Th2O(PO4)2 (Cmce); AMSET (on r2SCAN's bands); electron mobility in the photodiode 0.8 cm²/(V s); hole mobility in the photodiode 2.1 cm²/(V s)
BaPdIn2 (Cmcm); r2SCAN+rVV10; spectral width of the hyperbolic region 0.00 eV; chroma √(a*² + b*²) 1; L* colour parameter 76; redness (a*) 0.00; CIELAB yellow-blue coordinate b* 0.0; lowest of the three principal plasma energies 3.81 eV
Lu5SbTe5 (C2/m); linear response in PBEsol; EPC constant λ 0.27
Fe3Co2 (R-3m), (0001) surface; r²SCAN; work function 4.00 eV